Calculated properties

PET-MAD-S 1.6 (machine-learned potential) predicts that RbKHgTe (F-43m, No. 216) has a K0 of 15 GPa.

PBEsol gives CsLi2Cl3 (P-4m2) a K0 of 23 GPa.

SevenNet-0 (machine-learned potential) gives Ta2W5 (C2/m, No. 12) a K0 of 294 GPa.

BLYP gives SrNbSe3 (Pm-3m, No. 221) a K0 of 61 GPa.

PBEsol gives CsScSe2 (C2/c, No. 15) a K0 of 15 GPa.

SevenNet-l3i5 (machine-learned potential) gives MgGeTeO6 (P312) a K0 of 113 GPa.

PBEsol gives RhIn2 (Fmmm) (remark: doubtful: it relaxed to a cell whose proportions differ from the given one's by over 8%) a K0 of 107 GPa.

PBEsol predicts that IrIn4 (Im-3m) (on the lattice of FeIn4) has a K0 of 130 GPa.

PBEsol gives Ni2AuTe6 (P-31m, No. 162) a K0 of 67 GPa.

SevenNet-l3i5 (machine-learned potential) gives Ba4Cu2Au (P1, No. 1) (P1 ordering) a K0 of 13 GPa.

rigid-ion Morse (force field) gives TiSiO4 (F-43m, No. 216) a K0 of 109 GPa.

r2SCAN predicts that Ti2Ir2Co2MgGa (P-4m2, No. 115) has a K0 of 182 GPa.